Computed values

ordered HfPtSe₃.₅Te₀.₅ in P3m1, pressure: 8 GPa by rVV10 (remark: without LO-TO splitting) → top zone-centre optical mode 228 cm⁻¹
In2 S1 Se2 in Cc by r²SCAN (remark: without LO-TO splitting) → top zone-centre optical mode 347 cm⁻¹
Be2 Mg2 O1 Te3 in P4̄m2 by PBEsol (remark: without LO-TO splitting) → top zone-centre optical mode 522 cm⁻¹
ordered CaAl₀.₅Ga₀.₅NbO₅ in C2 by PBEsol (remark: without LO-TO splitting) → top zone-centre optical mode 888 cm⁻¹